Simulation summary

OsAl (Pm-3m), dissolved Sb, rich limits set by the pure elements or spontaneous vacancies, ignoring other compounds
functional: RPBE on r2SCAN geometries
remark: the same calculation in r2SCAN missed its lab check; this route is in doubt
equilibrium E_a for Os-vacancy-assisted diffusion from the ground-state site, Os-rich: 4.53 eV
equilibrium E_a for Al-vacancy-assisted diffusion from the ground-state site, Os-rich: 5.34 eV
equilibrium E_a for Os-vacancy-assisted diffusion from the ground-state site, Al-rich: 3.20 eV
equilibrium E_a for Al-vacancy-assisted diffusion from the ground-state site, Al-rich: 6.92 eV